## ordered Hf0.75Zr0.25O2 (P2/m), at 3 GPa
WC results
electron band mass: 0.88 m₀